Simulation summary

(cyclopentadienyl)tris(dimethylamido)hafnium adsorbed on a full inhibitor layer of trimethoxy(phenyl)silane (bound by SiPh(OMe)3 + H* → SiC8H11O2* + CH4O; 2.1 per nm²) on amorphous SiO<sub>2</sub> with 4.1×10¹⁴ OH/cm² (1.45 nm² cell, gas at 10 Pa) was studied in transition-state theory on rev-vdW-DF2//r²SCAN+rVV10 (remark: not checked against measurements; one patch of a glass that a learned potential made; the slab has a lower form; with estimated vibrations), where its log10(θ) at adsorption-desorption equilibrium for the intact molecule, 250 °C, reactions ignored equals -9.6.
the reaction [Al(C<sub>3</sub>H<sub>2</sub>O<sub>4</sub>)(H<sub>2</sub>O)<sub>4</sub>]⁺(aq) ⇌ [Al(C<sub>3</sub>H<sub>2</sub>O<sub>4</sub>)(OH)(H<sub>2</sub>O)<sub>3</sub>](aq) + H⁺(aq) (ligand, in any protonation state: malonate) was studied in PBE0-D3(BJ)/SMD//B3LYP-D4 with no outer waters and a literature proton hydration energy (remark: the same calculation in ωB97M-V/SMD missed its lab check; the method's mean absolute error on like measurements is 4.1 log units), where its acidity constant pK_a at 25 °C equals 3.7.
Ru on Mo's site in amorphous Mo2C (mean over sites) was studied in r2SCAN (remark: a learned potential made the glass), where its q<sub>Bader</sub>(Ru) equals -0.30 e, its Bader region volume of the Ru atom equals 15.5 Å³, its μ(Ru) equals 0.0 μ_B and its first-neighbour distance of the Ru atom equals 2.16 Å.
Cu_5 cluster on the clean Ti-terminated TiN(111) surface (lowest form found, unreacted with the surface) was studied in RPBE (remark: the same calculation in r2SCAN+rVV10 missed its lab check; a larger cell may hold a lower, longer shape; the program warned about an electronic state; the slab's magnetism may be an artefact), where its detachment energy of one atom to an isolated adatom equals 0.22 eV.
substitutional Ni on Si sites at the (112)[1-10] symmetric tilt grain boundary of C11b-MoSi<sub>2</sub> (substituting on the most open Si site, one solute atom per 0.82 nm²) was studied in r2SCAN (remark: not checked against measurements), where its ΔE<sub>seg</sub> from a substitutional site in bulk MoSi<sub>2</sub> (negative = attractive) equals -0.47 eV.
Within LAK on r²SCAN geometries, an O atom (bonded to 1 Ga and 2 Zn; 3.91 Å from the defect) at interstitial H (charge -1; as a hydroxyl; nearest metals Zn at 2.3 Å, Zn at 2.4 Å, Ga at 2.5 Å, Zn at 2.5 Å and Zn at 2.6 Å) in amorphous Ga-Zn oxide (Ga:Zn = 1:5) (remark: such values missed their lab check; a learned potential made the glass; it may ionize in a larger cell; metals trap two of the electrons, and in HSE06 such forms are almost never as stable as charge +1; includes a lasting rearrangement of the glass) is found to have a ¹⁷O C_Q of 4.62 MHz.
Within r2SCAN, Si substituting for Mo at the coincidence interface of tetragonal MoSi2(110) with TiN(001) (one antisite atom per 1.06 nm², matched at 6:12 surface cells, rotated by 1.7°, TiN strained by 2.7% and -3.8%) (remark: this method missed its lab check; an idealized interface, with no sites tried inside the TiN) is found to have a Rice–Wang cohesion change ΔW<sub>sep</sub> per antisite atom on the MoSi<sub>2</sub> fracture surface (negative means embrittling, positive means strengthening) of -1.08 eV and a change in W<sub>sep</sub> per unit area, antisite on the MoSi<sub>2</sub> side after fracture of -0.16 J m-2.
Within r²SCAN+rVV10//rev-vdW-DF2, ligand dissociation AlH(acac)* → acac* + AlH* on the (111) facet of Ni (acac: acetylacetonate) (remark: this method puts whole depositions too far uphill) is found to have a reaction energy with each species adsorbed separately of 1.13 eV.
Within optB88-vdW//rev-vdW-DF2, the splitting of surface-bound PF<sub>2</sub> into surface-bound PF and one fluorine adatom on the nickel/silicon-terminated (010) face of NiSi (b the shortest axis, c the longest) (remark: the same calculation in rev-vdW-DF2 missed its lab check) is found to have an activation energy from the adsorbed reactant of 0.19 eV.
gaseous CH2Br2⁺ (doublet, rearranged, cation of: dibromomethane) was studied in ωB97X-D3(BJ), where its shortest C–H distance equals 1.085 Å and its shortest C–Br distance equals 1.918 Å.
Within r²SCAN + Boltzmann transport, Al-terminated C15 Al2Y(111) with a flat, clean surface (cut with its top layer 1.70 Å above the next (Y) layer, primitive surface cell) (remark: this method missed its lab check on pure metals) is found to have a diffusivity of surface scattering, 1 - p (0 if perfectly specular) of 0.505, a surface-scattering contribution to the resistivity–thickness product per surface, thick-film limit of 16.08 μΩ cm nm, a 1 - p, unrelaxed (0 for a specular surface) of 0.504 and a (ρ<sub>film</sub> − ρ<sub>0</sub>)·t/2 for a thick film with two identical, totally diffuse surfaces of 31.86 μΩ cm nm.
An O atom (bonded to 2 In, 1 Ga and 1 Zn; 3.64 Å from the defect) (the lower in coupling of 2 such) at interstitial H (charge -1; as a hydroxyl; nearest metals Zn at 2.5 Å, Ga at 2.8 Å, In at 2.9 Å, Zn at 3.0 Å and Ga at 3.1 Å) in amorphous InGaZnO<sub>4</sub> quenched at 270 K/ps was studied in LAK on r²SCAN geometries (remark: such values missed their lab check; a learned potential made the glass; metals trap two of the electrons, and in HSE06 such forms are almost never as stable as charge +1; includes a lasting rearrangement of the glass), where its ¹⁷O C_Q equals 2.23 MHz.
Within DD-r²SCAN, interstitial H in ZnTe in F-43m (in its lowest form at each charge) (remark: not checked against measurements) is found to have a trace of the relaxation volume tensor for q = +1, E<sub>F</sub> at the VBM of 18.3 Å³, a relaxation volume in charge state +1 with the Fermi level at the conduction band minimum of 35.2 Å³, a change in formation energy per unit tensile biaxial strain in the (001) plane for charge state +1 with the Fermi level at the valence band maximum of -53 meV/%, a dE_f/dε for uniaxial stress ∥ [110] (ε > 0 in tension, q = +1, E<sub>F</sub> = E<sub>VBM</sub>, min. over orientations) of -33 meV/% and a max. dE_f/dε over orientations (uniaxial stress ∥ [110], tensile ε > 0, q = +1, E<sub>F</sub> = E<sub>VBM</sub>) of -20 meV/%.
substitutional hydrogen on an oxygen site, H_O, in amorphous indium gallium zinc oxide (In:Ga:Zn = 3:2:1) (mean over sites, Fermi level at the conduction band minimum, against ½O2 and ½H2) was studied in DD-PBE0 (remark: a learned potential made the glass; not checked against measurements), where its defect formation energy E^f[X^q] for q = +1 equals 3.45 eV.
the reaction Ni(iPr-amd)2(g) + 6 SiH2Cl2(g) → NiSi2(s) + 2 CH3CH(CH3)NC(CH3)NC(CH3)CH3(g) + 4 SiHCl3(g) + 5 H2(g) (iPr-amd: N,N'-diisopropylacetamidinate) was studied in optB88-vdW//rev-vdW-DF2 (remark: this method missed its lab check, putting depositions too far uphill), where its reaction energy without zero-point or thermal corrections equals -0.35 eV, its reaction free energy ΔG(T = 200 °C, p<sub>i</sub> = 1 bar for each gas) equals -3.20 eV, its reaction free energy ΔG(T = 300 °C, p<sub>i</sub> = 1 bar for each gas) equals -3.69 eV and its reaction free energy ΔG(T = 400 °C, p<sub>i</sub> = 1 bar for each gas) equals -4.19 eV.
a single nitrogen atom substituted into the platinum lattice 2.3 Å beneath the (111) face (N relaxes off the site) was studied in rev-vdW-DF2 (remark: metastable, as the impurity lies over 1 eV lower away from the site), where its perpendicular height of nitrogen measured from the outermost atoms of the clean surface equals -1.70 Å, its N displacement from the ideal lattice site equals 1.40 Å, its minimum N–Pt interatomic distance equals 1.92 Å, its q<sub>Bader</sub>(N) equals -0.49 e and its maximum host-atom displacement equals 0.28 Å.
An O atom (bonded to 4 In; 3.28 Å from the defect) at an O vacancy (charge 0; the missing O was bonded to 3 In; nearest metals In at 1.8 Å, In at 2.0 Å, In at 2.0 Å, Ga at 3.2 Å and In at 3.6 Å) in amorphous indium-gallium oxide (1:1 In:Ga) was studied in r2SCAN (remark: not checked against measurements; a learned potential made the glass; with the core hole its sign may differ), where its initial-state O 1s binding energy relative to the average for oxygen in the defect-free film equals 0.13 eV and its initial-state O 1s core-level binding energy shift relative to the same atom in the defect-free structure equals 0.07 eV.
gaseous SnCl4(OMe2)⁻ (doublet, in loosely held pieces, anion of: tetrachloro(dimethyl ether)tin) was studied in ωB97X-D3(BJ), where its shortest Sn–Cl distance equals 2.396 Å and its tin–oxygen distance equals 2.910 Å.
The initial uptake of Mo(CO)6 with no inhibitor on bare Mo(110) versus dried amorphous SiO2, with strained, exposed Si and 1.4 free OH per nm² (precursor at 10 Pa) was studied in transition-state theory on rev-vdW-DF2//r²SCAN+rVV10 (no better than guessing on published processes) (remark: this method missed its lab check on sticking probabilities; first steps on ideal surfaces, not a film's selectivity; one patch of a glass that a learned potential made; the slab has a lower form; this approach missed its lab check on selectivity; uptake on Mo(110) may be too high), where its log10 of the uptake rate on Mo(110) over that on dried SiO2 (150 °C) equals 14.3, its log10 of the uptake rate on Mo(110) over that on dried SiO2 (250 °C) equals 12.3 and its log10 of the uptake rate on Mo(110) over that on dried SiO2 (350 °C) equals 10.9.
Within r²SCAN+rVV10, anatase TiO<sub>2</sub> (112) (bulk I41/amd, free-standing slab, 6 cation layers) (in-plane lattice relaxed, with areas as cut, bare) (remark: not checked against measurements) is found to have an average bond length d<sub>avg</sub> of surface O coordinated to 2 metal atoms of 1.84 Å, an average q<sub>Bader</sub> of surface O bound to 2 cations of -1.07 e, an average bond length d<sub>avg</sub> of surface O coordinated to 3 metal atoms of 1.95 Å and an average q<sub>Bader</sub> of surface O bound to 3 cations of -1.15 e.
CH<sub>3</sub>NH<sub>2</sub>* → CH<sub>3</sub>NH* + H* on Mo(111) was studied in optB88-vdW//rev-vdW-DF2 (remark: not checked against measurements), where its reaction energy with each species adsorbed separately equals -0.68 eV.
Within r2SCAN, oxygen vacancy near the a-Al<sub>2</sub>O<sub>3</sub>/a-SiO<sub>2</sub> interface (0.6 Å into the amorphous Al2O3 from interface 1) (remark: one site in one model; a metastable level in HSE06; a lower structure may be missing; the same calculation in HSE06 missed its lab check) is found to have an E<sub>t</sub> − E<sub>v</sub> (+2/+1), a-Al<sub>2</sub>O<sub>3</sub> of 2.30 eV.
The etch step (*N)(*O)2Si(NH2) + HF(g) + H2O(g) → (*N)(*O)2SiF + H2O(g) + NH3(g) (HF replacing NH2, with H2O as the proton's relay) on a-Si<sub>2</sub>N<sub>2</sub>O slab carrying 1.7 NH<sub>2</sub>, 3.4 OH and 3.4 NH per nm² of surface (at the Si that starts bonded to O at 1.63, O at 1.64, N at 1.71 and N at 1.72 Å, whose 1.71 Å bond breaks, 1.18 nm² cell) was studied in HSE06-D3(BJ)//r²SCAN+rVV10 (remark: not checked against measurements; one patch of a glass that a learned potential made; one site of one small amorphous model; the surface is metastable, as it has a lower form), where its E<sub>coads</sub> (both molecules before reaction, negative when bound) equals -1.38 eV.
Within rev-vdW-DF2, TiI4 adsorbed on Si/Ti-terminated Ti5Si3(0001) (remark: this method missed its lab check on binding energies; the program warned about an electronic state; some starts fell apart, so it may be short-lived) is found to have an adsorption free energy in the harmonic approximation at 200 °C and 10 Pa of -2.23 eV, an adsorption free energy in the harmonic approximation at 300 °C and 10 Pa of -1.95 eV and an adsorption free energy in the harmonic approximation at 400 °C and 10 Pa of -1.68 eV.